Computed values

With TASK, we obtain for Ti2PbC MAX phase (remark: not checked against measurements) a G/A (ballistic) across (0001) of 0.276 ×10¹⁵ S/m², a G/A (ballistic) across (10-10) of 0.694 ×10¹⁵ S/m², a G/A (ballistic) across (11-20) of 0.692 ×10¹⁵ S/m², a G/A (ballistic) across (10-11) of 0.687 ×10¹⁵ S/m² and an orientation-averaged ballistic conductance per unit area of 0.590 ×10¹⁵ S/m². Calculations on orthorhombic Ca5Ir (#62) (r2SCAN-optimized geometry with lattice parameters c < a < b) with r2SCAN yield a G/A (ballistic) across (001) of 0.258 ×10¹⁵ S/m², a G/A (ballistic) across (100) of 0.257 ×10¹⁵ S/m², a G/A (ballistic) across (010) of 0.242 ×10¹⁵ S/m², a G/A (ballistic) across (110) of 0.252 ×10¹⁵ S/m², a G/A (ballistic) across (101) of 0.246 ×10¹⁵ S/m² and a G/A (ballistic) across (011) of 0.258 ×10¹⁵ S/m². With PBEsol, we obtain for L10 PdZn (remark: not checked against measurements) a G/A (ballistic) across (001) of 0.938 ×10¹⁵ S/m², a G/A (ballistic) across (100) of 0.630 ×10¹⁵ S/m², a G/A (ballistic) across (110) of 0.539 ×10¹⁵ S/m², a G/A (ballistic) across (101) of 0.705 ×10¹⁵ S/m², a G/A (ballistic) across (111) of 0.665 ×10¹⁵ S/m² and an orientation-averaged ballistic conductance per unit area of 0.692 ×10¹⁵ S/m². With r2SCAN, we obtain for B19 MoPt (geometry optimized at the r²SCAN level, axis convention b < a < c) a G/A (ballistic) across (001) of 0.454 ×10¹⁵ S/m², a G/A (ballistic) across (100) of 0.750 ×10¹⁵ S/m², a G/A (ballistic) across (010) of 0.842 ×10¹⁵ S/m², a G/A (ballistic) across (110) of 0.897 ×10¹⁵ S/m², a G/A (ballistic) across (101) of 0.667 ×10¹⁵ S/m² and a G/A (ballistic) across (011) of 0.804 ×10¹⁵ S/m². With LAK, we obtain for Mg5Hg3 (P63/mcm) (r2SCAN structure) a G/A (ballistic) across (0001) of 0.464 ×10¹⁵ S/m², a G/A (ballistic) across (10-10) of 0.416 ×10¹⁵ S/m², a G/A (ballistic) across (11-20) of 0.417 ×10¹⁵ S/m² and a G/A (ballistic) across (10-11) of 0.458 ×10¹⁵ S/m². Calculations on hexagonal La2B3Br (#187) (r2SCAN lattice parameters and atomic positions) with r2SCAN yield a G/A (ballistic) across (0001) of 0.167 ×10¹⁵ S/m², a G/A (ballistic) across (10-10) of 0.183 ×10¹⁵ S/m², a G/A (ballistic) across (11-20) of 0.181 ×10¹⁵ S/m² and a G/A (ballistic) across (10-11) of 0.187 ×10¹⁵ S/m². With HSE06, we obtain for orthorhombic platinum silicide (#62) (geometry optimized at the r²SCAN level, axis convention b < a < c) (remark: the lattice has imaginary phonons at 295 K in one or more functionals) a G/A (ballistic) across (001) of 0.396 ×10¹⁵ S/m², a G/A (ballistic) across (100) of 0.456 ×10¹⁵ S/m², a G/A (ballistic) across (010) of 0.437 ×10¹⁵ S/m², a G/A (ballistic) across (110) of 0.446 ×10¹⁵ S/m², a G/A (ballistic) across (101) of 0.455 ×10¹⁵ S/m² and a G/A (ballistic) across (011) of 0.440 ×10¹⁵ S/m². With r²SCAN + spin-orbit coupling, we obtain for NbOsTe4 (Pmn21) (r2SCAN structure, axes a < b < c) (remark: without dispersion, so weakly bound layers or chains may lie too far apart) a G/A (ballistic) across (111) of 0.199 ×10¹⁵ S/m². Calculations on orthorhombic Rb2Au3Tl (#51) (relaxed using the r2SCAN functional, a the shortest axis and c the longest) with PBEsol yield a G/A (ballistic) across (001) of 0.0730 ×10¹⁵ S/m², a G/A (ballistic) across (100) of 0.106 ×10¹⁵ S/m², a G/A (ballistic) across (010) of 0.0696 ×10¹⁵ S/m², a G/A (ballistic) across (110) of 0.0971 ×10¹⁵ S/m², a G/A (ballistic) across (101) of 0.0982 ×10¹⁵ S/m² and a G/A (ballistic) across (011) of 0.0693 ×10¹⁵ S/m². With HSE06, we obtain for Sr2N (R-3m) (r2SCAN structure) (remark: without dispersion, so weakly bound layers or chains may lie too far apart) a G/A (ballistic) across (0001) of 0.0641 ×10¹⁵ S/m², a G/A (ballistic) across (10-10) of 0.248 ×10¹⁵ S/m², a G/A (ballistic) across (11-20) of 0.250 ×10¹⁵ S/m² and a G/A (ballistic) across (10-11) of 0.246 ×10¹⁵ S/m². With r²SCAN + spin-orbit coupling, we obtain for A15 Mo3Pt (Pm-3n) (r2SCAN structure) (remark: the lattice has imaginary phonons at 295 K in one or more functionals) a G/A (ballistic) across (001) of 0.680 ×10¹⁵ S/m², a G/A (ballistic) across (110) of 0.738 ×10¹⁵ S/m² and a G/A (ballistic) across (111) of 0.773 ×10¹⁵ S/m². With PBEsol, we obtain for orthorhombic Y3Ag3Ga8 (#71) (relaxed using the r2SCAN functional, a the shortest axis and c the longest) a G/A (ballistic) across (001) of 0.239 ×10¹⁵ S/m², a G/A (ballistic) across (100) of 0.255 ×10¹⁵ S/m², a G/A (ballistic) across (010) of 0.174 ×10¹⁵ S/m², a G/A (ballistic) across (110) of 0.247 ×10¹⁵ S/m², a G/A (ballistic) across (101) of 0.252 ×10¹⁵ S/m² and a G/A (ballistic) across (011) of 0.213 ×10¹⁵ S/m². With r²SCAN + spin-orbit coupling, we obtain for CaGa (Cmcm) (r2SCAN structure, axes a < c < b) (remark: the lattice has imaginary phonons at 295 K in one or more functionals) a G/A (ballistic) across (111) of 0.478 ×10¹⁵ S/m². With r2SCAN, we obtain for hexagonal HfOsSi (#189) (r2SCAN lattice parameters and atomic positions) a G/A (ballistic) across (0001) of 0.811 ×10¹⁵ S/m², a G/A (ballistic) across (10-10) of 0.264 ×10¹⁵ S/m², a G/A (ballistic) across (11-20) of 0.262 ×10¹⁵ S/m² and a G/A (ballistic) across (10-11) of 0.709 ×10¹⁵ S/m². Calculations on hexagonal LuRu3B2 (#191) (r2SCAN lattice parameters and atomic positions) with LAK yield a G/A (ballistic) across (0001) of 0.800 ×10¹⁵ S/m², a G/A (ballistic) across (10-10) of 0.580 ×10¹⁵ S/m², a G/A (ballistic) across (11-20) of 0.583 ×10¹⁵ S/m² and a G/A (ballistic) across (10-11) of 0.748 ×10¹⁵ S/m². Calculations on L12 Al3Lu (Pm-3m) with TASK (remark: not checked against measurements) yield a G/A (ballistic) across (001) of 0.555 ×10¹⁵ S/m², a G/A (ballistic) across (110) of 0.548 ×10¹⁵ S/m², a G/A (ballistic) across (111) of 0.521 ×10¹⁵ S/m² and an orientation-averaged ballistic conductance per unit area of 0.545 ×10¹⁵ S/m². With r2SCAN, we obtain for tetragonal pentamolybdenum trisilicide (#140) (remark: not checked against measurements) a G/A (ballistic) across (001) of 0.432 ×10¹⁵ S/m², a G/A (ballistic) across (100) of 0.496 ×10¹⁵ S/m², a G/A (ballistic) across (110) of 0.463 ×10¹⁵ S/m², a G/A (ballistic) across (101) of 0.449 ×10¹⁵ S/m², a G/A (ballistic) across (111) of 0.457 ×10¹⁵ S/m² and an orientation-averaged ballistic conductance per unit area of 0.471 ×10¹⁵ S/m². With HSE06, we obtain for orthorhombic Ca2MgPd2 (#71) (remark: not checked against measurements) a G/A (ballistic) across (001) of 0.444 ×10¹⁵ S/m², a G/A (ballistic) across (100) of 0.539 ×10¹⁵ S/m², a G/A (ballistic) across (010) of 0.515 ×10¹⁵ S/m², a G/A (ballistic) across (110) of 0.549 ×10¹⁵ S/m², a G/A (ballistic) across (101) of 0.555 ×10¹⁵ S/m² and a G/A (ballistic) across (011) of 0.513 ×10¹⁵ S/m². Calculations on cubic Ru2NbAl (#225) (r2SCAN lattice parameters and atomic positions) with r2SCAN (remark: its Fermi surface is small, so slight doping could change this greatly; it has a gap, or nearly one, in some functional, so may be no metal) yield a G/A (ballistic) across (001) of 0.0316 ×10¹⁵ S/m², a G/A (ballistic) across (110) of 0.0336 ×10¹⁵ S/m² and a G/A (ballistic) across (111) of 0.0350 ×10¹⁵ S/m². Calculations on orthorhombic HfNiGe (#62) (geometry optimized at the r²SCAN level, axis convention b < a < c) with PBEsol yield a G/A (ballistic) across (111) of 0.0797 ×10¹⁵ S/m². With PBEsol, we obtain for CaIrSi3 (I4mm) (r2SCAN structure) a G/A (ballistic) across (001) of 0.518 ×10¹⁵ S/m², a G/A (ballistic) across (100) of 0.439 ×10¹⁵ S/m², a G/A (ballistic) across (110) of 0.452 ×10¹⁵ S/m², a G/A (ballistic) across (101) of 0.469 ×10¹⁵ S/m² and a G/A (ballistic) across (111) of 0.457 ×10¹⁵ S/m². Calculations on orthorhombic Rh5Si3 (#55) (r2SCAN-optimized geometry with lattice parameters c < a < b) with PBEsol yield a G/A (ballistic) across (001) of 0.439 ×10¹⁵ S/m², a G/A (ballistic) across (100) of 0.436 ×10¹⁵ S/m², a G/A (ballistic) across (010) of 0.318 ×10¹⁵ S/m², a G/A (ballistic) across (110) of 0.407 ×10¹⁵ S/m², a G/A (ballistic) across (101) of 0.433 ×10¹⁵ S/m² and a G/A (ballistic) across (011) of 0.430 ×10¹⁵ S/m². With r²SCAN + spin-orbit coupling, we obtain for hexagonal Zr5Pb3Te (#193) (r2SCAN lattice parameters and atomic positions) a G/A (ballistic) across (0001) of 0.197 ×10¹⁵ S/m², a G/A (ballistic) across (10-10) of 0.131 ×10¹⁵ S/m², a G/A (ballistic) across (11-20) of 0.132 ×10¹⁵ S/m² and a G/A (ballistic) across (10-11) of 0.176 ×10¹⁵ S/m². With LAK, we obtain for L21 ScPd2In (r2SCAN lattice parameters and atomic positions) (remark: the lattice has imaginary phonons at 295 K in one or more functionals) a G/A (ballistic) across (001) of 0.694 ×10¹⁵ S/m², a G/A (ballistic) across (110) of 0.755 ×10¹⁵ S/m² and a G/A (ballistic) across (111) of 0.805 ×10¹⁵ S/m². Calculations on orthorhombic Sr3Rh8B6 (#69) (relaxed using the r2SCAN functional, a the shortest axis and c the longest) with r2SCAN yield a G/A (ballistic) across (111) of 0.340 ×10¹⁵ S/m². With r²SCAN + spin-orbit coupling, we obtain for tetragonal SrNi2As2 (#139) (r2SCAN lattice parameters and atomic positions) a G/A (ballistic) across (001) of 0.410 ×10¹⁵ S/m², a G/A (ballistic) across (100) of 0.715 ×10¹⁵ S/m², a G/A (ballistic) across (110) of 0.704 ×10¹⁵ S/m², a G/A (ballistic) across (101) of 0.688 ×10¹⁵ S/m² and a G/A (ballistic) across (111) of 0.691 ×10¹⁵ S/m². With PBEsol, we obtain for tetragonal CaPd2As2 (#139) (r2SCAN lattice parameters and atomic positions) a G/A (ballistic) across (001) of 0.645 ×10¹⁵ S/m², a G/A (ballistic) across (100) of 0.456 ×10¹⁵ S/m², a G/A (ballistic) across (110) of 0.464 ×10¹⁵ S/m², a G/A (ballistic) across (101) of 0.488 ×10¹⁵ S/m² and a G/A (ballistic) across (111) of 0.476 ×10¹⁵ S/m². With LAK, we obtain for tetragonal Hf2Ga (#140) (r2SCAN lattice parameters and atomic positions) a G/A (ballistic) across (001) of 0.764 ×10¹⁵ S/m², a G/A (ballistic) across (100) of 0.503 ×10¹⁵ S/m², a G/A (ballistic) across (110) of 0.495 ×10¹⁵ S/m², a G/A (ballistic) across (101) of 0.714 ×10¹⁵ S/m² and a G/A (ballistic) across (111) of 0.681 ×10¹⁵ S/m². Calculations on MgCu2-type SrAl2 (r2SCAN lattice parameters and atomic positions) with HSE06 yield a G/A (ballistic) across (001) of 0.591 ×10¹⁵ S/m², a G/A (ballistic) across (110) of 0.568 ×10¹⁵ S/m² and a G/A (ballistic) across (111) of 0.549 ×10¹⁵ S/m². Calculations on orthorhombic copper germanide (a < b setting) with HSE06 (remark: not checked against measurements) yield a G/A (ballistic) across (001) of 0.722 ×10¹⁵ S/m², a G/A (ballistic) across (100) of 0.800 ×10¹⁵ S/m², a G/A (ballistic) across (010) of 0.807 ×10¹⁵ S/m², a G/A (ballistic) across (110) of 0.833 ×10¹⁵ S/m², a G/A (ballistic) across (101) of 0.803 ×10¹⁵ S/m² and a G/A (ballistic) across (011) of 0.753 ×10¹⁵ S/m². With PBEsol, we obtain for tetragonal Ta2CrB2 (#127) (r2SCAN lattice parameters and atomic positions) a G/A (ballistic) across (001) of 0.341 ×10¹⁵ S/m², a G/A (ballistic) across (100) of 0.227 ×10¹⁵ S/m², a G/A (ballistic) across (110) of 0.240 ×10¹⁵ S/m², a G/A (ballistic) across (101) of 0.328 ×10¹⁵ S/m² and a G/A (ballistic) across (111) of 0.319 ×10¹⁵ S/m². Calculations on hexagonal Mg3Au (#194) (r2SCAN lattice parameters and atomic positions) with LAK yield a G/A (ballistic) across (0001) of 0.422 ×10¹⁵ S/m², a G/A (ballistic) across (10-10) of 0.545 ×10¹⁵ S/m², a G/A (ballistic) across (11-20) of 0.531 ×10¹⁵ S/m² and a G/A (ballistic) across (10-11) of 0.541 ×10¹⁵ S/m².